[DFT (PBEsol)] SrCuTeF (space group P4/nmm): ⟨ε_∞⟩ = 6.931, isotropically averaged refractive index n(λ → ∞) = 2.633
[DFT (PBEsol)] Rb2NbSeCl5 (space group I4mm): ⟨ε_∞⟩ = 3.786, isotropically averaged refractive index n(λ → ∞) = 1.946, lowest optical phonon frequency at Γ (imaginary shown as negative) = 12.36 cm-1